{"compound": "TaNi2Al", "space_group": "Immm", "method": "DFT-HSE06", "computed band gap [eV]": 0.00, "measured": "TaNi2Al (Heusler, Fm-3m): band gap = 0 eV (a metal, no gap)"}
{"compound": "TiSi", "space_group": "Fm-3m", "method": "DFT-r2SCAN", "computed band gap [eV]": 0.00, "measured": "TiSi (Pnma): band gap = 0 eV (metallic, no gap)"}
{"compound": "LiLu2NbO6", "space_group": "R3, no. 146", "method": "optB86b-vdW", "computed band gap [eV]": 3.74}
{"compound": "GaMgScSe2Te2", "space_group": "C2, no. 5", "method": "HISS", "computed band gap [eV]": 1.94}